According to SevenNet-0 (machine-learned potential), TaAsO (space group P21/c) (remark: doubtful: it relaxed to a cell whose proportions differ from the given one's by over 8%) has a bulk modulus of 141 GPa.
According to PET-OMat-S (machine-learned potential), Y2ZnPt3 (space group R-3m) has a bulk modulus of 134 GPa.
According to PBEsol, LaAuZn2Sn (space group I4mm) has a bulk modulus of 84 GPa.
According to SevenNet-0 (machine-learned potential), Ba2CdSbO6 (space group Fm-3m) has a bulk modulus of 102 GPa.
According to MACE-MPA-0 (machine-learned potential), Hf2Au3Cu (space group P4mm) has a bulk modulus of 152 GPa.
According to PBEsol, titanium orthosilicate (space group Cmmm) has a bulk modulus of 256 GPa.
According to PBEsol, Al2SSe2 (space group Cm) has a bulk modulus of 32 GPa.
At the PBEsol+D4 level, AlInGaBAs4 (space group Pm) shows a bulk modulus of 78 GPa.
At the HSE06 level, Sc2Al3 (space group P4/m) shows a bulk modulus of 82 GPa.
According to PBEsol, SrGeSn2O6 (space group Imm2) has a bulk modulus of 124 GPa.
According to rVV10, Cu2PbCl6 (space group R3) has a bulk modulus of 18 GPa.
According to PBEsol, Al4PAsSb2 (space group I-4) has a bulk modulus of 65 GPa.
At the Stillinger-Weber (force field) level, HgCd4Se2Te3 (space group R3m) shows a bulk modulus of 46 GPa.
At the PBEsol level, tricopper diphosphide (space group P-4m2) shows a bulk modulus of 136 GPa.
At the PBEsol level, YRh2Ga3 (space group P6/mmm) shows a bulk modulus of 141 GPa.
At the PET-OMat-S (machine-learned potential) level, Cr4NiGaS8 (space group F-43m) shows a bulk modulus of 82 GPa.
At the MACE-MPA-0 (machine-learned potential) level, Cs2Hg3Hf2S8 (space group P-1) shows a bulk modulus of 10 GPa.
At the PBEsol level, Hg5S2SeTe2 (space group I-4m2) shows a bulk modulus of 50 GPa.
According to SG4, In2AlP2As (space group I-4m2) has a bulk modulus of 70 GPa.
At the HSE06+D3(BJ) level, In2Te5 (space group C2/m) shows a bulk modulus of 27 GPa.
According to PBEsol, SiSeS (space group I212121) has a bulk modulus of 25 GPa.
According to MACE-MPA-0 (machine-learned potential), Ni2SnPbO6 (space group R3) has a bulk modulus of 165 GPa.
According to HSE06, V4CN (space group P-3m1) has a bulk modulus of 267 GPa.
At the PBEsol level, Mo4Rh3Pt (space group Fmm2) shows a bulk modulus of 300 GPa.